Simulation summary

BaHgS2 (space group Pmc21) was studied in r²SCAN, where its clamped-ion permittivity ε∞ computed with the r2SCAN functional equals 6.13.
PtNa2Se2 (space group Cmc21) was studied in HSE, where its calculated minimum direct energy gap equals 2.42 eV, its ρ equals 5.82 g cm⁻³ and its ΔE vs. competing phases equals -49 meV atom⁻¹.
LaCa2H2F5 (space group Imm2) was studied in r²SCAN, where its formation enthalpy equals -3.27 eV atom⁻¹.
H4F5Cl (space group Cm) was studied in HSE, where its calculated minimum direct energy gap equals 5.52 eV.